DFT results

DFT-r2SCAN run on ZnRhBa (space group P4/nmm, #129) finished: first-neighbor distance r(Rh–Zn) = 2.51 Å, first-neighbor distance r(Ba–Rh) = 3.25 Å
DFT-r2SCAN run on AlIrMg2Ba (space group P4/mmm, #123) finished: first-neighbor distance r(Ir–Al) = 2.42 Å, first-neighbor distance r(Mg–Ir) = 2.56 Å, first-neighbor distance r(Ba–Mg) = 3.52 Å
r2SCAN+rVV10 run on Ta6TlCs2Cl18 (space group R-3, #148) finished: first-neighbor distance r(Ta–Cl) = 2.45 Å, first-neighbor distance r(Tl–Cl) = 3.11 Å, first-neighbor distance r(Cs–Cl) = 3.36 Å
DFT-r2SCAN run on BiEuRa2O6 (space group C2/m, #12) finished: first-neighbor distance r(Bi–O) = 2.11 Å, first-neighbor distance r(Eu–O) = 2.28 Å, first-neighbor distance r(Ra–O) = 2.97 Å
DFT-r2SCAN run on Ba5Si2As (space group I4/mcm) finished: Si–Si nearest-neighbor distance = 2.49 Å, first-neighbor distance r(Ba–Si) = 3.39 Å, first-neighbor distance r(Ba–As) = 3.59 Å
DFT-r2SCAN run on Na6OsO8 (space group P-1, #2) finished: O–O nearest-neighbor distance = 1.46 Å, first-neighbor distance r(Os–O) = 1.86 Å, first-neighbor distance r(Na–O) = 2.18 Å
DFT-r2SCAN run on TiTa2O6 (space group P-1) finished: first-neighbor distance r(Ta–O) = 1.91 Å, first-neighbor distance r(Ti–O) = 1.92 Å
r2SCAN+rVV10 run on NpAg2CaBr8 (space group P2/m, #10) finished: first-neighbor distance r(Ag–Br) = 2.74 Å, first-neighbor distance r(Np–Br) = 2.76 Å, first-neighbor distance r(Ca–Br) = 2.79 Å
r2SCAN+rVV10 run on Ag2BaAsS4 (space group I222, #23) finished: first-neighbor distance r(As–S) = 2.32 Å, first-neighbor distance r(Ag–S) = 2.47 Å, first-neighbor distance r(Ba–S) = 3.27 Å
r2SCAN+rVV10 run on IrBa2Ge (space group Cm, #8) finished: first-neighbor distance r(Ir–Ge) = 2.51 Å, first-neighbor distance r(Ba–Ir) = 3.30 Å